Calculated properties

Calculations on 1L-hafnium nitride chloride/1L-tungsten ditelluride with HSE06 with r2SCAN's spin-orbit shift yield a calculated Eg(WTe₂) of 1.14 eV and a calculated Eg(HfNCl) of 3.37 eV.
With HSE06 with r2SCAN's spin-orbit shift, we obtain for SnSe2 on In2Se3-oct a calculated Eg(In₂Se₃-oct) of 1.50 eV and a calculated Eg(SnSe₂) of 1.45 eV.
Calculations on 1L-zirconium triselenide/1L-gallium selenide with HSE06 with r2SCAN's spin-orbit shift yield a calculated Eg(GaSe) of 2.98 eV and a calculated Eg(ZrSe₃) of 1.22 eV.
With HSE06 with r2SCAN's spin-orbit shift, we obtain for 1L-germanium diiodide/1L-platinum ditelluride a calculated Eg(PtTe₂) of 0.646 eV and a calculated Eg(GeI₂) of 2.66 eV.
With HSE06 with r2SCAN's spin-orbit shift, we obtain for MoSSe on HfSeS a calculated Eg(HfSeS) of 1.41 eV and a calculated Eg(MoSSe) of 1.94 eV.
Calculations on SrFI on WS2 with HSE06 with r2SCAN's spin-orbit shift yield a calculated Eg(WS₂) of 2.04 eV and a calculated Eg(SrFI) of 5.42 eV.
With HSE06 with r2SCAN's spin-orbit shift, we obtain for 1L-hafnium disulfide/1L-antimony triiodide a calculated Eg(SbI₃) of 2.42 eV and a calculated Eg(HfS₂) of 2.01 eV.
With HSE06 with r2SCAN's spin-orbit shift, we obtain for 1L-PbBi₂Te₄/1L-germanium selenide (remark: unreliable, as it has next to no gap) a calculated Eg(GeSe) of 1.82 eV.
Calculations on 1L-WSi₂N₄/1L-In2Se3-up with HSE06 with r2SCAN's spin-orbit shift yield a calculated Eg(In₂Se₃-up) of 1.50 eV and a calculated Eg(WSi₂N₄) of 2.73 eV.
With HSE06 with r2SCAN's spin-orbit shift, we obtain for 1L-WTeSe/1L-tungsten disulfide a calculated Eg(WS₂) of 2.04 eV and a calculated Eg(WTeSe) of 1.49 eV.
Calculations on 1L-platinum ditelluride/1L-PtSSe with HSE06 with r2SCAN's spin-orbit shift yield a calculated Eg(PtSSe) of 2.11 eV and a calculated Eg(PtTe₂) of 0.646 eV.
With HSE06 with r2SCAN's spin-orbit shift, we obtain for 1L-bismuth tellurobromide/1L-mercuric iodide a calculated Eg(HgI₂) of 2.56 eV and a calculated Eg(BiTeBr) of 1.41 eV.
Calculations on 1L-magnesium chloride/1L-platinum dioxide with HSE06 with r2SCAN's spin-orbit shift yield a calculated Eg(PtO₂) of 3.43 eV and a calculated Eg(MgCl₂) of 7.44 eV.
With HSE06 with r2SCAN's spin-orbit shift, we obtain for 1L-tungsten ditelluride/1L-HfSSe (remark: unreliable, as it has next to no gap) a calculated Eg(HfSSe) of 1.41 eV and a calculated Eg(WTe₂) of 1.14 eV.
Calculations on 1L-tin diselenide/1L-WSi₂N₄ with HSE06 with r2SCAN's spin-orbit shift (remark: unreliable, as it has next to no gap) yield a calculated Eg(WSi₂N₄) of 2.73 eV and a calculated Eg(SnSe₂) of 1.45 eV.
With HSE06 with r2SCAN's spin-orbit shift, we obtain for 1L-tin disulfide/1L-germanium monosulfide a calculated Eg(GeS) of 2.38 eV and a calculated Eg(SnS₂) of 2.46 eV.
Calculations on 1L-magnesium thioaluminate/1L-In2Se3-tet with HSE06 with r2SCAN's spin-orbit shift yield a calculated Eg(In₂Se₃-tet) of 1.50 eV and a calculated Eg(MgAl₂S₄) of 3.02 eV.
Calculations on GaS on SnS with HSE06 with r2SCAN's spin-orbit shift yield a calculated Eg(SnS) of 2.13 eV and a calculated Eg(GaS) of 3.30 eV.
Calculations on PbO on ZrSeS with HSE06 with r2SCAN's spin-orbit shift yield a calculated Eg(ZrSeS) of 1.38 eV and a calculated Eg(PbO) of 3.56 eV.
Calculations on 1L-aluminum oxychloride/1L-Mo₀.₅W₀.₅S₂ with HSE06 with r2SCAN's spin-orbit shift yield a calculated Eg(Mo₀.₅W₀.₅S₂) of 2.05 eV and a calculated Eg(AlOCl) of 7.51 eV.
Calculations on 1L-germanium diiodide/1L-HfSSe with HSE06 with r2SCAN's spin-orbit shift yield a calculated Eg(HfSSe) of 1.41 eV and a calculated Eg(GeI₂) of 2.66 eV.
Calculations on 1L-tungsten sulfoselenide/1L-bismuth telluroiodide with HSE06 with r2SCAN's spin-orbit shift yield a calculated Eg(BiTeI) of 1.17 eV and a calculated Eg(WSeS) of 1.90 eV.
With HSE06 with r2SCAN's spin-orbit shift, we obtain for SnS2 on PtTe2 (remark: unreliable, as it has next to no gap) a calculated Eg(PtTe₂) of 0.646 eV and a calculated Eg(SnS₂) of 2.46 eV.
With HSE06 with r2SCAN's spin-orbit shift, we obtain for 1L-scandium oxybromide/1L-In2Se3-tet a calculated Eg(In₂Se₃-tet) of 1.50 eV and a calculated Eg(ScOBr) of 4.83 eV.
With HSE06 with r2SCAN's spin-orbit shift, we obtain for 1L-Mo₀.₇₅W₀.₂₅Se₂/1L-germanium selenide a calculated Eg(GeSe) of 1.82 eV and a calculated Eg(Mo₀.₇₅W₀.₂₅Se₂) of 1.78 eV.
Calculations on 1L-tin monosulfide/1L-palladium diselenide with HSE06 with r2SCAN's spin-orbit shift yield a calculated Eg(PdSe₂) of 2.25 eV and a calculated Eg(SnS) of 2.13 eV.
With HSE06 with r2SCAN's spin-orbit shift, we obtain for 1L-magnesium bromide/1L-antimonene a calculated Eg(antimonene) of 1.47 eV and a calculated Eg(MgBr₂) of 5.90 eV.
With HSE06 with r2SCAN's spin-orbit shift, we obtain for 1L-WTeSe/1L-indium monoselenide a calculated Eg(InSe) of 2.39 eV and a calculated Eg(WTeSe) of 1.49 eV.
Calculations on 1L-tellurium dioxide/1L-hafnium triselenide with HSE06 with r2SCAN's spin-orbit shift yield a calculated Eg(HfSe₃) of 1.05 eV and a calculated Eg(TeO₂) of 3.67 eV.
With HSE06 with r2SCAN's spin-orbit shift, we obtain for 1L-Mo₀.₅W₀.₅Te₂/1L-MoSeTe a calculated Eg(MoSeTe) of 1.59 eV and a calculated Eg(Mo₀.₅W₀.₅Te₂) of 1.29 eV.
With HSE06 with r2SCAN's spin-orbit shift, we obtain for GeH on ZrNBr a calculated Eg(ZrNBr) of 2.58 eV and a calculated Eg(GeH) of 1.95 eV.
With HSE06 with r2SCAN's spin-orbit shift, we obtain for 1L-zirconium disulfide/1L-WSSe a calculated Eg(WSSe) of 1.90 eV and a calculated Eg(ZrS₂) of 1.98 eV.